First-principles data

r2SCAN gives B_Si at the perfect screw dislocation in silicon carbide (SiC) (F-43m) (Burgers vector 1/2⟨110⟩, line along ⟨110⟩, core structure: glide set, reconstructed with a double period, one defect per 12.3 Å of line) a distance between boron and its closest atom in the bulk, charge -1 of 1.77 Å and a Löwdin partial charge of B in the bulk for the -1 charge state of 0.10 e.